Calculated properties

formula; space group; method; result
monoclinic RbKO6; C2/m, monoclinic; r2SCAN; "m_h* (∥ b) 1.4 m_0; hole effective mass along c 32 m_0"
monoclinic Tl3AsBr6; P2_1/c, monoclinic; r2SCAN+rVV10; "⟨q_Bader⟩(Tl) 0.70 e; ⟨q_Bader⟩(As) 1.06 e; ⟨q_Bader⟩(Br) -0.52 e"